DFT results

1. [Cu(C$_{3}$H$_{4}$N$_{2}$)$_{2}$(OH)(H$_{2}$O)$_{2}$]⁺ cation in water, square pyramidal, doublet, ligand bound by 2 ring N, protonated at ring N ×2; ligand, in any protonation state: imidazole: ωB97M-V/SMD//B3LYP-D4 with no outer waters Cu charge in Knizia's intrinsic atomic orbital scheme 1.36 e, mean intrinsic atomic orbital charge per imidazole ligand 0.15 e, average IAO charge per water ligand 0.06 e, IAO charge on the hydroxide ligand -0.78 e, IAO partial charge of the most positively charged hydrogen atom 0.431 e, Cu spin population 0.71
2. [Cu(C$_{5}$H$_{8}$NO$_{2}$)(H$_{2}$O)$_{4}$]⁺ cation in water, octahedral, doublet, ligand bound by 1 amine N and 1 carboxyl O; ligand, in any protonation state: L-prolinate: ωB97M-V/SMD//B3LYP-D4 with no outer waters Cu charge in Knizia's intrinsic atomic orbital scheme 1.39 e, intrinsic atomic orbital charge on the L-prolinate ligand -0.65 e, average IAO charge per water ligand 0.06 e, IAO partial charge of the most positively charged hydrogen atom 0.437 e, Cu spin population 0.73